First-principles data

Within the study of a defect (r²SCAN+rVV10, against HSE06's band edges), interstitial H in BaIn3I5 [Cmcm] is found to have a formation energy of interstitial H⁺ at the valence-band top of 1.37 eV.
H$_{i}$ in vacancy-ordered double perovskite rubidium hexabromoplatinate was studied in the study of a defect (r²SCAN+rVV10, against HSE06's band edges), where its formation energy of interstitial H⁺ at the valence-band top equals 0.29 eV.
H$_{i}$ in Al$_{2}$BaMg$_{2}$N$_{4}$ [Cm, #8] was studied in the study of a defect (r²SCAN, against HSE06's band edges), where its formation energy of interstitial H⁺ at the valence-band top equals -0.89 eV and its defect's formation energy in mid-gap, under the growth that favours it equals 0.78 eV.
Interstitial hydrogen in monoclinic KZrSe<sub>2</sub>F [P2<sub>1</sub>/m] was studied in the study of a defect (r²SCAN+rVV10, against HSE06's band edges), where its formation energy of interstitial H⁺ at the valence-band top equals 0.10 eV and its defect's formation energy in mid-gap, under the growth that favours it equals 1.07 eV.
Within the study of a defect (r²SCAN, against HSE06's band edges), H$_{i}$ in Re$_{3}$Se$_{6}$Tl$_{2}$ [C2/c, #15] is found to have a formation energy of interstitial H⁺ at the valence-band top of 0.91 eV and a defect's formation energy in mid-gap, under the growth that favours it of 1.32 eV.